* rhombohedral ZnSn(SO4)3 (space group No. 161): r2SCAN splitting of the top two valence bands 0.00 eV